r2SCAN meta-GGA gives Ga8Ni3CoSr4 [#8] a density of states within about 0.4 eV of the Fermi energy of 0.531 states/eV per atom.

r2SCAN+D3(BJ) gives C16H8N2 [#2] a lowest zone-center optical phonon frequency (negative if imaginary) of 50.46 cm-1.

DFT (PBEsol) predicts that AlHg5Ag4 [#123] has a formation enthalpy of 0.04 eV atom⁻¹.

PET-OMat-S (machine-learned potential) predicts that CrNa2O4 [#148] ((0001)-plane biaxial strain: +1%, cell clamped out of plane) has an energy difference ΔE with respect to the unstrained lattice of 0.315 meV per atom and an avg. in-plane stress (+ = tension) of 0.296 GPa.

PET-MAD-S 1.6 (machine-learned potential) gives GaCuInF6 [#149] a bulk modulus K of 55 GPa.

DFT (PBEsol) gives Hg4BeSe3S2 [#44] a formation enthalpy of -0.27 eV atom⁻¹.

BEEF-vdW predicts that SeO2 [#136] (remark: doubtful: the gap is so narrow that the bands may be crossed or inverted) has a calculated min. direct gap of 0.792 eV.

OFR2 gives ZrTi2S2Se4 [#156] a density of states within about 0.2 eV of the Fermi energy of 0.284 states/eV per atom.